HSE06 gives calcite-type VBO₃ a computed band gap of 2.80 eV.
HSE06 gives NaSnP (P6₃mc) a computed least direct gap of 1.73 eV.
HSE06 gives AsHBr2 (P21) a computed band gap of 3.59 eV.
r2SCAN predicts that LaCu₂Ga₂ (I4/mmm) has a volume of 18.4 Å³/atom.
r2SCAN+U predicts that Pb₃VO₅ (Cmcm) has a volume of 17.1 Å³/atom.
r2SCAN+U predicts that MnTcBr₆ (R-3) has a largest atomic moment of 4.53 μB, a magnetisation of 0.11 T and a lead of parallel spins over the best other order of -43 meV per magnetic atom.
r2SCAN gives NpIr3 (Pm-3m) an energy of formation of -0.51 eV/atom.
r2SCAN gives GeO2 (I-4) a net moment of 0.00 μB/atom.
r2SCANh gives K3Na2LiTeO6 (Cc) a computed least direct gap of 4.06 eV, a computed band gap with spin-orbit coupling of 4.03 eV, a density of 3.55 g/cm³ and an energy above competing phases of -13 meV/atom.
r2SCAN gives MnFe₂SiN₄ (Pmn2₁) a largest atomic moment of 3.77 μB, a magnetisation of 0.00 T and a lead of parallel spins over the best other order of -526.4 meV per magnetic atom.
r2SCAN0 predicts that NaTl₂ScF₆ (Fm-3m) has a net moment of 0.00 μB/atom.
Measurements on TlF (Fm-3m) find a formation enthalpy of -326 kJ/mol (NaCl type). HSEsol gives TlF (Fm-3m) an energy of formation of -1.63 eV/atom.
HSE06 predicts that LaB₃O₆ (P2₁) has a net moment of 0.00 μB/atom.
r2SCAN predicts that TiTa₂Ge₂ (P4/mbm) (spin-unpolarized) has a bulk modulus of 188 GPa.
PBEsol+DMFT at 600 K, paramagnetic gives Ba₃CoTa₂O₉ (P-3m1) a largest instantaneous local moment along one axis by DMFT of 2.90 μB, a paramagnet's largest lasting local moment along one axis by DMFT of 2.9 μB and a gap of the paramagnet by DMFT of 2.6 eV.
r2SCAN gives cubic quadruple perovskite HgMn₇O₁₂ a volume of 10.0 Å³/atom.
PBE predicts that K₃Pt₄Sn₄ (I-43m) has a computed band gap of 0.00 eV.
PBE gives Th9Fe2As8 (R-3m) a volume of 25.8 Å³/atom.
HSEsol gives Cu₂SiH₂S₄ (Fmm2) an energy of formation of -0.47 eV/atom.
r2SCAN predicts that tetragonal CuRh₂O₄ has a density of 7.27 g/cm³, an energy above competing phases of 19 meV/atom, a cohesive energy of 4.59 eV/atom and a states at Fermi level of 0.33 per eV per atom.
r2SCAN+D4 gives O3N2H6S4 (P1) a volume of 13.8 Å³/atom.
r2SCAN+U+rVV10 gives Cs₂MgCrCl₆ (C2/m) a net moment of 0.00 μB/atom.
PBE predicts that Tm₄Nb₂O₁₁ (P-1) has a density of 8.00 g/cm³.
rev-vdW-DF2 predicts that BrCl₃O (P2₁) has a volume of 26.4 Å³/atom.
r2SCAN gives Tl₂ThCl₆ (Fm-3m) a density of 4.99 g/cm³, an energy above competing phases of 19 meV/atom and a cohesive energy of 3.89 eV/atom.
r2SCAN predicts that NaCrH₄ (P-42₁m) has a net moment of 0.00 μB/atom.
r2SCAN predicts that CoRh₃C (Pm-3m) has a density of 9.90 g/cm³, a cohesive energy of 5.51 eV/atom and a states at Fermi level of 0.847 per eV per atom.
DD-r2SCANH with spin-orbit coupling gives RaAl₂Se₄ (I422) a computed band gap of 4.75 eV.
r2SCAN+rVV10 gives Cs₂NaBiI₆ (I4/m) a volume of 44.9 Å³/atom.
r2SCAN+rVV10 gives TiAsSe (P4/nmm) a volume of 17.6 Å³/atom.
PBEsol+U+V (U and V by linear response) predicts that Fe₂GeO₅ (P1) (element: Fe) has a largest moment of an atom by PBEsol+U+V of 3.89 μB.
r2SCAN predicts that CsGaO2 (Ima2) has a volume of 17.9 Å³/atom.